DFT results

Crystal; Space group; System; Method; Remark; Result; lab value
Ag3BiSe3; R3c; -; GGA-PBE; -; hole effective mass (harmonic mean over directions) 0.380 m_0; -
orthorhombic ordered In0.6Al0.4As; Imm2, no. 44; -; GGA-PBEsol; -; "hole effective mass (harmonic mean over directions) 0.082 m_0; Hill-averaged shear modulus G_H 31.27 GPa; Hill-averaged Young's modulus 80.30 GPa; highest Gamma-point phonon wavenumber of the calculated cell 342.2 cm^-1; polycrystalline Poisson's ratio ν (Hill average) 0.284; empirically estimated Vickers hardness 4.722 GPa"; -
monoclinic ordered SnS0.75Se1.25; Pm, no. 6; atomically thin sheet, 2L; rev-vdW-DF2; -; hole effective mass (harmonic mean over directions) 0.313 m_0; -
SnPbSi2S6; R3; -; WC; -; hole effective mass (harmonic mean over directions) 0.517 m_0; -
beta-AlGaO3; -; -; GGA-PBE; -; hole effective mass (harmonic mean over directions) 4.500 m_0; -
monoclinic ordered HfMo0.5W0.5O5; Cm, no. 8; -; GGA-PBEsol; -; "hole effective mass (harmonic mean over directions) 2.019 m_0; highest Gamma-point phonon wavenumber of the calculated cell 975.7 cm^-1"; -
monoclinic ordered W0.5Mo0.5O2; Cm, no. 8; -; GGA-PBE; -; hole effective mass (harmonic mean over directions) 0.486 m_0; -
Mo2S3Se; P21/m; sheet, 1 layer; optB88-vdW; -; hole effective mass (harmonic mean over directions) 2.894 m_0; -
Y3ScIn4Al4N12; P3m1; -; GGA-PBEsol; -; "hole effective mass (harmonic mean over directions) 0.709 m_0; Hill-averaged shear modulus G_H 97.13 GPa; Hill-averaged Young's modulus 249.7 GPa; c11 337.9 GPa; c12 142.6 GPa; c13 98.68 GPa"; -
tetragonal BeCdSn2P4; I-4, no. 82; -; r²SCAN+D3(BJ); -; "hole effective mass (harmonic mean over directions) 0.214 m_0; Hill-averaged shear modulus G_H 41.61 GPa; Hill-averaged Young's modulus 105.2 GPa; highest Gamma-point phonon wavenumber of the calculated cell 533.7 cm^-1; ΔH_mix relative to CdSnP2 (I-42d) and BeSnP2 (I-42d) 24.90 meV atom⁻¹; polycrystalline Poisson's ratio ν (Hill average) 0.264"; -
orthorhombic K2LiAs; Cmcm, no. 63; -; DFT-LDA; -; hole effective mass (harmonic mean over directions) 2.213 m_0; -
tetragonal HfZrGeTiO8; I-4, no. 82; -; r2SCAN meta-GGA; -; hole effective mass (harmonic mean over directions) 1.827 m_0; -
trigonal ordered Na0.5Li0.5Se0.5S0.5; P3m1, no. 156; -; revPBE; -; hole effective mass (harmonic mean over directions) 1.516 m_0; -
InSbSe3; R3m; -; PBE+D3(BJ); -; hole effective mass (harmonic mean over directions) 0.376 m_0; -
monoclinic Mg3SbAs; C2/m, no. 12; -; GGA-PBE; -; "hole effective mass (harmonic mean over directions) 0.154 m_0; Hill-averaged shear modulus G_H 18.71 GPa; Hill-averaged Young's modulus 49.39 GPa; highest Gamma-point phonon wavenumber of the calculated cell 305.5 cm^-1; polycrystalline Poisson's ratio ν (Hill average) 0.320; aggregate compressional wave velocity V_P 4.373 km/s"; -
hexagonal ordered AlTe0.5Se0.5; P-6m2, no. 187; -; PBE+D3(BJ); -; "hole effective mass (harmonic mean over directions) 0.330 m_0; Hill-averaged shear modulus G_H 17.04 GPa; Hill-averaged Young's modulus 42.53 GPa; c11 80.41 GPa; c12 21.08 GPa; c13 9.69 GPa"; -
triclinic Li3Ga2AlSO5; P1, no. 1; -; WC; -; "hole effective mass (harmonic mean over directions) 1.039 m_0; ΔH_mix relative to Li3Ga2AlO6 (C2/m) and Li3Ga2AlS6 (C2/m) 99.01 meV atom⁻¹"; -
rhombohedral ordered In0.5Ga0.5S0.5Se0.5; R3m, no. 160; atomically thin sheet, 2L; PBE+D3(BJ); doubtful; hole effective mass (harmonic mean over directions) 2.917 m_0; -
orthorhombic Nb2SbO7F; Amm2, no. 38; -; DFT-LDA; doubtful; hole effective mass (harmonic mean over directions) 1.739 m_0; -
monoclinic ordered AlP0.5As0.25Sb0.25; Pm, no. 6; -; GGA-PBEsol; -; "hole effective mass (harmonic mean over directions) 0.248 m_0; highest Gamma-point phonon wavenumber of the calculated cell 416.6 cm^-1"; -
NaLi2Sc3N3Cl3; Cm; -; revPBE; doubtful; hole effective mass (harmonic mean over directions) 4.913 m_0; -
3R-InSe; -; atomically thin sheet, 2L; PBE+D3(BJ); -; hole effective mass (harmonic mean over directions) 2.006 m_0; -
2H-MoTe2; -; atomically thin sheet, 2L; r2SCAN meta-GGA; doubtful; hole effective mass (harmonic mean over directions) 0.632 m_0; -
orthorhombic Ge2NBr; Pmn21, no. 31; -; r2SCAN meta-GGA; doubtful; hole effective mass (harmonic mean over directions) 0.995 m_0; -
ScAlO3; R3c; -; GGA-PBE; -; "hole effective mass (harmonic mean over directions) 1.109 m_0; Hill-averaged shear modulus G_H 98.44 GPa; Hill-averaged Young's modulus 249.5 GPa; c11 363.2 GPa; c12 163.7 GPa"; ScAlO3 (perovskite, Pnma): shear modulus 140 GPa (isotropic aggregate value)
rock-salt CaSe; -; -; GGA-PBEsol; -; "hole effective mass (harmonic mean over directions) 0.372 m_0; Hill-averaged shear modulus G_H 34.69 GPa; Hill-averaged Young's modulus 85.16 GPa; c11 118.6 GPa; c12 18.83 GPa; c44 27.10 GPa"; -
monoclinic Al6P4SbAs; Cm, no. 8; -; GGA-PBE; doubtful; hole effective mass (harmonic mean over directions) 0.470 m_0; -
Zr3Si3N8; Pm; -; PW91; doubtful; hole effective mass (harmonic mean over directions) 1.515 m_0; -
HgMg5S4Se2; Cm; -; r2SCAN meta-GGA; -; hole effective mass (harmonic mean over directions) 0.621 m_0; -
Zr3Se2S4; -; atomically thin sheet; GGA-PBE; -; hole effective mass (harmonic mean over directions) 0.251 m_0; -
triclinic ordered HfSTe0.25Se0.75; P1, no. 1; -; DFT-LDA; -; hole effective mass (harmonic mean over directions) 0.273 m_0; -
rhombohedral NaBiTiSnO6; R3, no. 146; -; GGA-PBEsol; -; "hole effective mass (harmonic mean over directions) 1.477 m_0; Hill-averaged shear modulus G_H 68.14 GPa; Hill-averaged Young's modulus 176.3 GPa; c11 259.2 GPa; c12 131.0 GPa; c13 82.75 GPa"; -